Simulation summary

orthorhombic hafnium oxide [Pca21], vacancy-Ti pair (V_O–Ti_Hf), charge +1, spin 1/2, on the O site with 4 Hf at a mean 2.18 Å, about C1 symmetry, nucleus: Hf with 7 O at 2.03 to 2.26 Å, 3.36 Å from the atom with the most spin | r2SCAN on HSE06 geometries (remark: hardly checked against measurements for such a metal; the electron may be partly the host's own; the isotropic part lacks core polarization) | A_iso(¹⁷⁷Hf): 11.4 MHz | ¹⁷⁷Hf dipolar HFC A_dip (A∥ = A_iso + 2A_dip): -0.33 MHz